Calculated properties

At the r²SCAN+rVV10 level, SiH3(NMe2) adsorbed on Ge(111), with one Cl on each top Ge atom (adsorbed as the whole molecule, 0.80 per square nanometre) shows a shortest nonbonded distance from adsorbate N to surface Cl of 2.89 Å and a largest change in Si-H bond length on adsorption of -0.012 Å.

According to HSE06, Li on Mg's site next to Sc on Mg's site in MgO in Fm-3m (charge +1, spin 1/2, about Cs symmetry, nucleus: O with 1 Sc at 2.06 Å, 4 Mg at 2.09 to 2.14 Å and 1 Li at 2.22 Å, 3.01 Å from the atom with the most spin, mean of 2 alike) (remark: HSE06, which gave the structure, may spread the hole too far) has a principal ¹⁷O hyperfine value (smallest in size) of 2.31 MHz, a principal ¹⁷O hyperfine value (middle in size) of 2.34 MHz, a principal ¹⁷O hyperfine value (largest in size) of -8.14 MHz and a core-polarization part of the isotropic ¹⁷O hyperfine coupling of 2.78 MHz.

According to binary-encounter-Bethe (BEB) theory on G0W0 levels//ωB97X-D3(BJ), gaseous Zr(SMe)4 (name: tetrakis(methanethiolato)zirconium) (remark: not checked against measurements) has a total electron-impact ionization cross section at 10 eV of 0.705 Å², a total electron-impact ionization cross section at 12 eV of 3.51 Å², a total electron-impact ionization cross section at 15 eV of 8.15 Å², a total electron-impact ionization cross section at 20 eV of 16.2 Å², a total electron-impact ionization cross section at 30 eV of 26.7 Å² and a total electron-impact ionization cross section at 50 eV of 33.7 Å².

At the HSE06 ΔSCF on r²SCAN+rVV10 geometries level, an S atom (bonded to H and C, and to La of the surface) of intact adsorbed EtSH on bare (0001)-oriented slab of hexagonal La₂O₃ (coverage 0.83 × 10¹⁴ cm⁻²) (remark: its lab check passed, but had no case like this; at best metastable, as a reacted form is lower; a little less sure, as it converged slowly) shows a core-level S 2p3/2 binding energy (from the vacuum level of the adsorbate-free surface, calibrated to one measured line) of 168.59 eV.

According to ωB97M-V/C-PCM//B3LYP-D4, HF attack on SiF₃-CH₂CH₂SiH₃ (a cluster representing SiC or SiCO) in water leading to Si–C cleavage (extra explicit waters: 3, etchant: 1 M, mechanism: associative) (remark: this method missed its lab check; the change with temperature is unreliable) has a log10 of the Eyring rate per bond in s⁻¹ (80 °C, 1 mol/L of etchant) of -10.1.

According to r²SCAN+rVV10, the reaction Ge-Ge + HF → Ge-F + H-Ge of one molecule with one Ge-Ge bond in GeSe (amorphous) (at one 2.59 Å bond picked for a low transition state, with the attacked Ge bonded to 2 Se and 1 Ge, and the leaving Ge to 3 Se and 1 Ge at angles of 107°, 116° and 122° to the bond, in the product) (remark: a learned potential made the glass) has a Bader charge of the attacked Ge of 0.99 e, a Bader charge of the leaving Ge of 1.06 e, a Bader charge of the molecule's F of -0.77 e and a Bader charge of the transferred H of -0.21 e.

According to r²SCAN, Ti on Si's site next to interstitial F in 4H-SiC in P63mc (4H polytype, charge +1, on the Si site with 4 C at 1.88 to 1.89 Å, atom: F with 1 C at 1.45 Å and 1 Ti at 1.86 Å, part of the defect) has a Bader charge of F (ground state) of -0.71 e.

At the RPBE//rev-vdW-DF2 level, the reaction Ti(CH3CH(CH3)O)4(g) → Ti(s) + 4 C2H2(g) + 4 CO(g) + 10 H2(g) (remark: this method missed its lab check, putting depositions too far uphill) shows an electronic reaction energy of 22.26 eV, a reaction free energy with each gas at 1 bar (200 °C) of 8.16 eV, a reaction free energy with each gas at 1 bar (300 °C) of 5.80 eV and a reaction free energy with each gas at 1 bar (400 °C) of 3.42 eV.

According to RPBE//r²SCAN+rVV10, the reaction O-Co(C5H5)* + H2S → O-Co(SH)* + CpH (co-reactant's ligand exchange; following O-H* + CoCp2 → O-Co(C5H5)* + CpH; the grafted Co is bonded to one O and one OH of the surface) on α-cristobalite SiO2(101) with 4.9 single silanols per nm² (1.63 nm² cell) (remark: r2SCAN+rVV10 missed its lab check on barriers; a higher saddle may lie on the way; a spin crossing wasn't calculated; its electronic state is in doubt; the reference surface isn't in its lowest form) has a transition-state energy (relative to the separated reactants) of -0.05 eV.

According to DD-r²SCAN, the Sc-Li pair (Sc_Hf–Liᵢ) in m-HfO₂ (lowest-energy configuration for each charge state) (remark: not checked against measurements) has a lowest principal value of the elastic dipole (positive if it expands the crystal) (charge 0) of -2.6 eV, a middle principal value of the elastic dipole (positive if it expands the crystal) (charge 0) of 0.4 eV and a highest principal value of the elastic dipole (positive if it expands the crystal) (charge 0) of 7.7 eV.

According to detailed balance with unit sticking on r²SCAN+rVV10//rev-vdW-DF2, CH₂CCH₂ adsorbed on HfN(100) exposing both Hf and N atoms (remark: the same calculation in rev-vdW-DF2 missed its lab check on binding energies) has a log10 of the desorption rate constant in s⁻¹ (200 °C) of -8.9, a log10 of the desorption rate constant in s⁻¹ (300 °C) of -4.4 and a log10 of the desorption rate constant in s⁻¹ (400 °C) of -1.2.

At the r²SCAN level, a Ga atom (bonded to 5 O at 1.84 to 2.00 Å) in amorphous In-Ga-Zn oxide (In:Ga:Zn = 3:2:1) (defect-free, quenched sample 6) (remark: such values missed their lab check; a learned potential made the glass) shows a quadrupole coupling C_Q of ⁷¹Ga of -15.7 MHz and a field-gradient asymmetry η of 0.86.

At the LAK on r²SCAN geometries level, wurtzite CdSe (P6₃mc) in which 1.39% of the Se sites hold I, a dopant density of 2.4×10²⁰ cm⁻³ (ordered neutral dopants, r2SCAN+rVV10 lattice parameters of the pristine host, spin-orbit coupling neglected) (remark: not checked against measurements) shows a band velocity relative to the undoped band's (corrected for the array's band folding, at the Fermi surface) of 0.99, a spectral weight kept by the unfolded band (at the Fermi surface) of 99 %, a share of the band on I (at the Fermi surface) of 0.6 % and a share of the band on the replaced atom before doping (at the Fermi surface) of 0.7 %.

According to CCSD(T)//ωB97X-D3(BJ), the gas-phase reaction of CrO₂Cl₂ with CH₃CH(CH₃)OH giving CrO₂(CH₃CH(CH₃)O)Cl and HCl (remark: the same calculation in ωB97M-V missed its lab check on transition metals' reaction enthalpies) has a reaction enthalpy at 298 K of -19.3 kJ/mol.

According to r²SCAN+rVV10, the etch step (*Si)(*SiH)Si(OH)2 + H2O2(g) → (*Si)Si(OH)3 + *SiH(OH) (H2O2 breaking the Si-Si chain bond; once the site has reacted with 1 H2O) on Si(110), with one H on each top Si atom (1.25 nm² cell) (remark: its k-points omit Γ, so the gap may be too wide) has a highest occupied level of the slab (before the step, relative to vacuum) of -5.18 eV, a lowest unoccupied level of the slab (before the step, relative to vacuum) of -3.14 eV, a highest occupied level of the slab (after the step, with any gaseous product gone, relative to vacuum) of -5.17 eV and a lowest unoccupied level of the slab (after the step, with any gaseous product gone, relative to vacuum) of -3.10 eV.

At the RPBE//rev-vdW-DF2 level, Mo(PF₃)₆(ads) on Si-terminated t-MoSi₂(112) (Mo precoverage = 19.4 nm⁻²) (1.65 nm² of surface per periodic cell) (remark: the same calculation in rev-vdW-DF2 missed its lab check on clean surfaces) shows an adsorption energy (negative if bound) of 0.51 eV.